First-principles data

CdZn2Se3 (space group P3m1) was studied in PET-OMAD-S (machine-learned potential), where its average volume per atom equals 24.2 Å³ per atom.
Within PW91, a GaAl2As3(100) slab (space group Imm2) (thickness t = 8.0 Å) is found to have an electron affinity (EA) of 4.03 eV.